Simulation summary

| Compound | Symmetry | System | Method | Remark | Fermi contact hyperfine coupling a_iso of ¹⁷O [MHz] | Anisotropic part b of the ¹⁷O hyperfine interaction (A∥ = a_iso + 2b) [MHz] | Quadrupolar coupling constant χ of oxygen-17 [MHz] | Site spin magnetisation (Voronoi-cell integration) [electrons] |
|---|---|---|---|---|---|---|---|---|
| o-HfO₂ | Pca2₁, no. 29 | interstitial H atom adjacent to Hf-site La, charge -1, spin 1/2, about C1 symmetry, nucleus: O with 2 Hf at 2.00 to 2.03 Å and 1 La at 2.40 Å, 2.47 Å from the atom with the most spin | PBEsol on HSE06 geometries | this charge is never the stable one; the electron may be partly the host's own | -6.25 | -6.09 | 0.88 | 0.041 |